rhombohedral Ga₅N₂As₂Sb (#160), under biaxial strain of +2% in the (0001) plane | GGA-PBEsol | energy relative to the unstrained cell: 6.970 meV/atom | mean in-plane stress, positive in tension: 2.920 GPa
cubic BeZn₃Te₄ (#215), under biaxial strain of +0.75% in the (111) plane | GGA-PBEsol | energy relative to the unstrained cell: 0.918 meV/atom | mean in-plane stress, positive in tension: 0.822 GPa
monoclinic Pb₇Sn₃ (#12), ε_biax = +2% in the (001) plane, all other strains zero | HSE06 (remark: doubtful) | energy relative to the unstrained cell: 7.996 meV/atom
orthorhombic Sc₆AlN₇ (#71), ε_biax = +1.6% in the (001) plane, all other strains zero | r2SCAN+rVV10 | energy relative to the unstrained cell: 9.384 meV/atom | mean in-plane stress, positive in tension: 8.319 GPa
wurtzite InP (P63mc), +0.5% uniaxial strain along [1-100] | MACE-MPA-0 (machine-learned potential) | energy relative to the unstrained cell: 0.152 meV/atom | uniaxial stress, positive in tension: 0.366 GPa
orthorhombic ordered In₀.₇₅Al₀.₂₅P₀.₇₅Sb₀.₂₅ (#25), under biaxial strain of +3% in the (100) plane | GGA-PBEsol | energy relative to the unstrained cell: 17.59 meV/atom | mean in-plane stress, positive in tension: 3.459 GPa
Ca3Cu2Zn2P4 (P-3m1), -4.5% uniaxial strain along [0001] | r²SCAN | energy relative to the unstrained cell: 13.16 meV/atom | uniaxial stress, positive in tension: -5.034 GPa
rhombohedral K₂RbBiF₆ (#146), ε_biax = +3% in the (11-20) plane, all other strains zero | r²SCAN | energy relative to the unstrained cell: 5.954 meV/atom | mean in-plane stress, positive in tension: 1.450 GPa
MoCo (P4/mmm), -2% biaxial strain in the (001) plane | PET-OMat-S (machine-learned potential) | energy relative to the unstrained cell: 14.27 meV/atom | mean in-plane stress, positive in tension: -9.013 GPa
trigonal MgPb₃Sn₂Se₆ (#156), +5.4% shear deformation between [11-20] and [1-100] | GGA-PBEsol | energy relative to the unstrained cell: 6.947 meV/atom | shear stress: 1.560 GPa
trigonal GaAl₂As₃ (#156), under biaxial strain of +2.4% in the (11-20) plane | GFN1-xTB (tight binding) | energy relative to the unstrained cell: 9.254 meV/atom | mean in-plane stress, positive in tension: 2.683 GPa
cubic Mn₂CoAl (#216), under biaxial strain of +3% in the (110) plane | r2SCAN+rVV10 | energy relative to the unstrained cell: 20.44 meV/atom | mean in-plane stress, positive in tension: 8.028 GPa
rhombohedral ordered Sn₀.₅Ge₀.₅Se₀.₅Te₀.₅ (#160), under biaxial strain of +1.5% in the (0001) plane | r²SCAN | energy relative to the unstrained cell: 3.028 meV/atom | mean in-plane stress, positive in tension: 1.137 GPa
monoclinic KNa₂TlBrCl₃ (#6), under biaxial strain of +3% in the (001) plane | SevenNet-0 (machine-learned potential) | energy relative to the unstrained cell: 4.376 meV/atom | mean in-plane stress, positive in tension: 0.786 GPa
trigonal AlBN₂ (#156), under biaxial strain of -0.5% in the (0001) plane | LDA | energy relative to the unstrained cell: 0.742 meV/atom | mean in-plane stress, positive in tension: -3.014 GPa
Bi2Se3 (P21/m), -3% biaxial strain in the (100) plane | GGA-PBEsol | energy relative to the unstrained cell: 10.84 meV/atom | mean in-plane stress, positive in tension: -1.923 GPa